First-principles data

Compound & System & Method & Boron-11 quadrupole coupling constant (QCC) [MHz] & Spin-up minus spin-down electron count in the atom's Voronoi cell [electrons] \\
\hline
zinc-blende BN & C at the N position next to O at the N position, charge +1, spin 1/2, about C1 symmetry, nucleus: B with 1 C at 1.53 Å, 2 N at 1.53 to 1.54 Å and 1 O at 1.67 Å, 1.53 Å from the atom with the most spin & r2SCAN on HSE06 geometries & 3.06 & -0.001 \\